Task: estimate the r2SCAN+rVV10 result for a free-standing Hf0.5Zr0.5O2 slab (parent phase: monoclinic P21/c, orientation: (001), cation layers: 12) (alternating Hf and Zr planes, bare surfaces) (remark: not checked against measurements).
Answer: average bond length d_avg in cation layer 1 counted from the side where the vacuum level is higher 2.062 Å, average bond length d_avg in cation layer 2 counted from the side where the vacuum level is higher 2.125 Å, average bond length d_avg in cation layer 3 counted from the side where the vacuum level is higher 2.131 Å, average bond length d_avg in cation layer 4 counted from the side where the vacuum level is higher 2.133 Å, average bond length d_avg in cation layer 5 counted from the side where the vacuum level is higher 2.134 Å and average bond length d_avg in cation layer 6 counted from the side where the vacuum level is higher 2.134 Å

Task: estimate the r2SCAN+rVV10 result for a free-standing (001) film of 6 cation layers cut from polar orthorhombic (Pca21) HfO2 (polar axis c, with 2 × (F⁻ added on the positive face and O replaced by F on the negative face) per 26 Å² cell, faces named by its polarization as cut) (remark: not checked against measurements; the film left that phase as it relaxed, and what it became depends on the search).
Answer: ⟨d_bond⟩ in cation layer 1 from the P+ face 2.079 Å, ⟨d_bond⟩ in cation layer 2 from the P+ face 2.124 Å, ⟨d_bond⟩ in cation layer 3 from the P+ face 2.124 Å, ⟨d_bond⟩ in cation layer 4 from the P+ face 2.124 Å, ⟨d_bond⟩ in cation layer 5 from the P+ face 2.124 Å and ⟨d_bond⟩ in cation layer 6 from the P+ face 2.079 Å

Task: estimate the r2SCAN+rVV10 result for a free-standing (101) slab of tetragonal (P42/nmc) ZrO2 with 4 cation layers (indices defined for lattice constants 3.6, 3.6, 5.2 Å, nothing adsorbed) (remark: not checked against measurements).
Answer: mean cation–anion bond length in cation layer 1 (numbered from the surface, average of the two faces) 2.161 Å and mean cation–anion bond length in cation layer 2 (numbered from the surface, average of the two faces) 2.165 Å

Task: estimate the r2SCAN+rVV10 result for a free-standing (100) film of 4 cation layers cut from body-centred tetragonal (P42/mnm) ZnO (indices defined for lattice constants 5.5, 5.5, 3.3 Å, nothing adsorbed) (remark: not checked against measurements).
Answer: mean cation–anion bond length in cation layer 1 (numbered from the surface, average of the two faces) 1.917 Å and mean cation–anion bond length in cation layer 2 (numbered from the surface, average of the two faces) 1.960 Å